DFT results

Task: estimate the r2SCAN+rVV10 result for an m-Hf0.5Zr0.5O2 (010) slab in vacuum (P21/c, 6 cation layers) (Hf and Zr ordered on alternate planes, each surface having 1 × (2 N in place of 3 O) per 27 Å²) (remark: not checked against measurements).
Answer: mean bond length of nitrogen with 4 cation neighbours on the face of lower vacuum level E_vac 2.15 Å, avg. N Bader charge (bound to 4 cations, lower-E_vac face) -1.71 e, mean bond length of oxygen with 2 cation neighbours on the face of lower vacuum level E_vac 1.99 Å, avg. O Bader charge (bound to 2 cations, lower-E_vac face) -1.28 e, mean bond length of oxygen with 4 cation neighbours on the face of lower vacuum level E_vac 2.20 Å and avg. O Bader charge (bound to 4 cations, lower-E_vac face) -1.38 e

Task: estimate the r2SCAN+rVV10 result for a freestanding ZrO2 membrane with (011) faces and 8 cation layers, derived from the polar oIII polymorph (Pca2_1) (polar direction c, 3 O → 2 N exchanges at a density of 1 per 38 Å² on each side) (remark: not checked against measurements; it may have no barrier to the lower form; only metastable).
Answer: mean bond length of N bound to 4 cations (inside the film) 2.15 Å and mean Bader charge of N bound to 4 cations (inside the film) -1.69 e